{"compound": "Cd5OTe4", "space_group": "I-4m2, no. 119", "method": "r²SCAN", "remark": "without LO-TO splitting", "highest optical phonon frequency at Γ [cm-1]": 283}
{"compound": "MgPbSeS", "space_group": "P1, no. 1", "method": "HISS", "remark": "without LO-TO splitting", "highest optical phonon frequency at Γ [cm-1]": 369}